PBEsol run on orthorhombic FePI (No. 31), +1% uniaxial strain parallel to [010] (remark: doubtful) finished: b-axis lattice constant = 5.156 Å, shortest center-to-vertex distance in the I coordination polyhedron = 2.577 Å, longest I bond length in the first coordination shell = 2.872 Å